| formula | space group | system | functional | remark | result |
|---|---|---|---|---|---|
| HZO | Pc | H–Y defect pair (Hᵢ–Y_Hf), polar orthorhombic phase, Hf and Zr in alternate (001) planes, charge -1, spin 1/2, about C1 symmetry, nucleus: Zr with 7 O at 2.10 to 2.30 Å and 1 H at 2.57 Å, with the most spin | PBEsol on HSE06 geometries | this charge is never the stable one | net unpaired spin inside the atomic Voronoi polyhedron 0.269 electrons |
| monoclinic zirconium dioxide | - | Ni on the Zr site (Ni_Zr), net spin 1 μB at charge +1 and 2 μB at charge 0 | HISS | the same atoms are lower as another defect; a lower electronic state was found; such values missed their lab check | E_rel (q = +1, from the q = 0 geometry) 1.13 eV; Huang–Rhys factor S for relaxation in charge state +1 from the geometry of charge state 0 20; ħΩ (charge +1, +1/0 configuration coordinate) 50 meV; E_rel (q = 0, from the q = +1 geometry) 1.38 eV; Huang–Rhys factor S for relaxation in charge state 0 from the geometry of charge state +1 28; ħΩ (charge 0, +1/0 configuration coordinate) 44 meV |
| O interstitial in low-density amorphous InGaZnO₄ (4.75 g/cm³) | - | at a site where it rests at charge 0 as a peroxide ion, with O bonded to Zn at 1.92 Å, In at 2.20 Å, and O bonded to In at 2.14 Å, In at 2.31 Å | HSE06 (relaxed in HSE06) | a learned potential made the glass; not checked against measurements, and a related check on crystals missed; one site in one model; includes a lasting rearrangement of the glass | (−1/−2) thermodynamic transition level below the conduction band edge 1.39 eV; (0/−2) thermodynamic transition level above the valence band edge 1.96 eV; (−1/−2) thermodynamic transition level above the valence band edge 1.42 eV |
| adsorbed CH₃CH₂OH on the ruthenium (0001) surface already bearing 1.9 methylcyclopentadienyl groups per square nanometer | - | 1.59 nm² cell | rev-vdW-DF2 | this method missed its lab check on clean surfaces | binding energy to the surface (negative if bound) -0.74 eV |
| diamond cubic silicon | - | Zn–C defect pair (Zn_Si–C_Si), in its lowest form at each charge | HSE06 | - | E_f(strained) − E_f(unstrained) for q = -2 at EF = E_VBM, hydrostatic ΔV/V0 = -1.5% -212 meV; E_f(strained) − E_f(unstrained) for q = -2 at EF = E_VBM, hydrostatic ΔV/V0 = +1.5% 199 meV; formation energy shift for q = -2 at EF = EV under -2% in-plane biaxial strain on (001), energetically preferred orientation -563 meV; formation energy shift for q = -2 at EF = EV under +2% in-plane biaxial strain on (001), energetically preferred orientation -19 meV; change in defect formation energy at -1% strain under uniaxial stress along [110] for charge state -2, most favorable orientation, Fermi level at the VBM -239 meV; change in defect formation energy at +1% strain under uniaxial stress along [110] for charge state -2, most favorable orientation, Fermi level at the VBM -10 meV |
| Si₀.₅Ge₀.₅(100)-(2×1):H with one H per dimer atom | - | C atom (in C6H18N3Ti; bonded to 3 H and N; one of 6 alike) of the adsorbed product of the step Si-H* + Ti(NMe2)4 → Si-Ti(NMe2)3* + HNMe2, coverage 0.82 per nm² | r2SCAN ΔSCF on r2SCAN+rVV10 geometries | its lab check passed, but had no case like this; one random arrangement of the alloy; the product may have lower forms | EB(C 1s) (adsorbate-free surface E_vac = 0, calibrated to one experimental line) 290.28 eV |
| 4H-silicon carbide | - | O–P defect pair (Oᵢ–P_Si), 4H polytype, charge -1, Cs symmetry | RPBE at r2SCAN's lattice | - | length of the defect's P-O bond 1.792 Å |
| W/Ta(110), single adatom at a close-packed step | - | - | transition-state theory on r2SCAN+rVV10 with PBEsol's prefactor | this method missed its lab check on barriers; the program warned about an electronic state; the slab's magnetism may be an artefact | per-path rate constant for adatom hopping on the terrace at 25 °C 0.52 s⁻¹; per-path rate constant for adatom hopping on the terrace at 100 °C 170 s⁻¹; per-path rate constant for adatom hopping on the terrace at 250 °C 130000 s⁻¹; per-path rate constant for adatom hopping on the terrace at 400 °C 5.2e+06 s⁻¹ |
| alpha-quartz germania | P3₁21 | Li on the Ge site (Li_Ge) | HSE06 | a charge may not be stable; the host's gap may be too narrow | (+1/0) thermodynamic transition level above the valence band edge 2.53 eV; (+1/0) thermodynamic transition level below the conduction band edge 3.05 eV; (0/−1) thermodynamic transition level above the valence band edge 2.64 eV; (0/−1) thermodynamic transition level below the conduction band edge 2.95 eV |
| the transition state of the gas-phase ligand exchange MoO2(acac)2 + AlCl3 → MoO2(acac)Cl + Al(acac)Cl2 | - | singlet path; acac: acetylacetonate | ωB97X-D3(BJ) | - | absolute value of the imaginary frequency 61 cm-1; Hirshfeld partial charge summed over the first reactant's atoms 0.26 e |
| carbon substituting for oxygen near the interface of amorphous Al₂O₃ on amorphous InGaZn₄O₇ | - | 6.6 Å into the amorphous InGaZn4O7 from interface 1 | TASK | one site in one model; a metastable level in HSE06; the glass itself may hold the carrier; includes a wider rearrangement of the stack; the same calculation in HSE06 missed its lab check | Et − Ev (+3/+2), a-InGaZn₄O₇ 0.73 eV; Et − Ev (+1/0), a-InGaZn₄O₇ 1.49 eV; Et − Ev (0/-1), a-InGaZn₄O₇ 1.43 eV; Et − Ev (-1/-2), a-InGaZn₄O₇ 1.42 eV |
| CuCl(110) | - | ligand transfer Cl* + BBr3 → Br* + BClBr2, which hands Br to a top Cu atom (originally bonded to 3 Cl), 1.60 nm² cell | rev-vdW-DF2//r2SCAN+rVV10 | not checked against measurements; the ligand ends on another atom; the whole slab distorted, so it may not be the real surface | reaction energy at infinite separation of both reactants and products -0.11 eV |